Task: estimate the DFT (PBEsol) result for NbSi₅Mo₂Ru₄ (space group #139).
Answer: density of states within about 0.4 eV of the Fermi level 0.501 states/eV per atom, shear modulus (Hill average) 90.10 GPa, Young's modulus (Hill average) 242.2 GPa, elastic constant C11 378.1 GPa, elastic constant C12 198.2 GPa and elastic constant C13 193.8 GPa

Task: estimate the r2SCAN+D3(BJ) result for SiSeSF₅ (space group #8).
Answer: density of states within about 0.4 eV of the Fermi level 0.122 states/eV per atom and highest zone-centre vibration of the computed cell 824.2 cm⁻¹